DFT results

With HSE06 hybrid DFT, we obtain for wurtzite GaN with 18.8% Zn on the cation sublattice compensated by V_N on 6.25% of N sites (σ = 0, single SQS configuration, Ga$_{39}$Zn$_{9}$N$_{45}$) (remark: not checked against measurements) an electromechanical coupling kt² of 2.3 %. With r2SCAN meta-GGA, we obtain for wz-AlN with a cation-site Sc concentration of 8.33% (film orientation (0001), 0% biaxial strain, Al$_{44}$Sc$_{4}$N$_{48}$ simulation cell, one quasi-random structure) (remark: the same calculation in r2SCAN+rVV10 missed its lab check) an electromechanical coupling kt² of 8.9 %. With DFT (PBEsol), we obtain for wz-AlN with a cation-site Sc concentration of 33.3% (film orientation (0001), 0% biaxial strain, Al$_{32}$Sc$_{16}$N$_{48}$ simulation cell, one quasi-random structure) (remark: the same calculation in r2SCAN+rVV10 missed its lab check) an electromechanical coupling kt² of 24.1 %. With r2SCAN meta-GGA, we obtain for wz-GaN:Zn,Si with 8.33% Zn and 8.33% Si as percentages of all cation sites (σ = 0, single SQS configuration, Ga$_{40}$Zn$_{4}$Si$_{4}$N$_{48}$) (remark: not checked against measurements) an electromechanical coupling kt² of 1.2 %. With r2SCAN meta-GGA, we obtain for wz-GaN:Mg,Hf with 16.7% Mg and 16.7% Hf as percentages of all cation sites (film orientation (0001), -2% biaxial strain, Ga$_{32}$Mg$_{8}$Hf$_{8}$N$_{48}$ simulation cell, one quasi-random structure) (remark: not checked against measurements) an electromechanical coupling kt² of 3.1 %. With DFT-LDA, we obtain for wz-GaN with a cation-site Sc concentration of 41.7% (film orientation (0001), +1% biaxial strain, Ga$_{28}$Sc$_{20}$N$_{48}$ simulation cell, one quasi-random structure) (remark: not checked against measurements) an electromechanical coupling kt² of 22.8 %. Calculations on wurtzite-type GaN doped with beryllium on 2.08% of the cation sites and oxygen on 2.08% of the anion sites (σ = 0, single SQS configuration, Ga$_{47}$BeN$_{47}$O) with r2SCAN meta-GGA (remark: not checked against measurements) yield an electromechanical coupling kt² of 1.5 %. Calculations on wz-GaN with a cation-site Sc concentration of 4.17% (σ = 0, single SQS configuration, Ga$_{46}$Sc$_{2}$N$_{48}$) with r²SCAN+rVV10 (remark: not checked against measurements) yield an electromechanical coupling kt² of 2.0 %. Calculations on wz-BeO with a cation-site Mg concentration of 4.17% (σ = 0, single SQS configuration, Be$_{46}$Mg$_{2}$O$_{48}$) with DFT-LDA (remark: not checked against measurements) yield an electromechanical coupling kt² of 1.3 %. Calculations on wz-Al$_{0.67}$Sc$_{0.33}$N with a cation-site Y concentration of 8.33% (film orientation (0001), +3% biaxial strain, Al$_{28}$Sc$_{16}$Y$_{4}$N$_{48}$ simulation cell, one quasi-random structure) with DFT-LDA (remark: the same calculation in r2SCAN+rVV10 missed its lab check; functionals disagree widely) yield an electromechanical coupling kt² of 51.3 %. Calculations on cation-deficient wurtzite AlN with 2.08% of cation sites vacant to compensate Zr on 6.25% of cation sites (film orientation (0001), +3% biaxial strain, Al$_{44}$Zr$_{3}$N$_{48}$ simulation cell, one quasi-random structure) with r2SCAN meta-GGA (remark: the same calculation in r2SCAN+rVV10 missed its lab check) yield an electromechanical coupling kt² of 21.6 %. Calculations on wz-AlN:Mg,Mo with 6.25% Mg and 2.08% Mo as percentages of all cation sites (σ = 0, single SQS configuration, Al$_{44}$Mg$_{3}$MoN$_{48}$) with DFT (PBEsol) (remark: the same calculation in r2SCAN+rVV10 missed its lab check) yield an electromechanical coupling kt² of 9.3 %. With DFT (PBEsol), we obtain for wurtzite AlN with Ca on 16.7% of the cation sites and Hf on 16.7% of the cation sites ((0001) film at -1% biaxial strain, one quasi-random Al32Ca8Hf8N48 cell) (remark: the same calculation in r2SCAN+rVV10 missed its lab check) an electromechanical coupling kt² of 9.3 %. Calculations on wz-AlN:Sr,Ti with 4.17% Sr and 4.17% Ti as percentages of all cation sites (σ = 0, single SQS configuration, Al$_{44}$Sr$_{2}$Ti$_{2}$N$_{48}$) with HSE06 hybrid DFT (remark: the same calculation in r2SCAN+rVV10 missed its lab check) yield an electromechanical coupling kt² of 7.9 %. With r²SCAN+rVV10, we obtain for wurtzite AlN with Zn on 8.33% of the cation sites and Zr on 8.33% of the cation sites ((0001) film at +1% biaxial strain, one quasi-random Al40Zn4Zr4N48 cell) (remark: this method missed its lab check) an electromechanical coupling kt² of 11.1 %. With r²SCAN+rVV10, we obtain for wz-AlN with a cation-site B concentration of 8.33% (film orientation (0001), +2% biaxial strain, Al$_{44}$B$_{4}$N$_{48}$ simulation cell, one quasi-random structure) (remark: this method missed its lab check) an electromechanical coupling kt² of 10.6 %.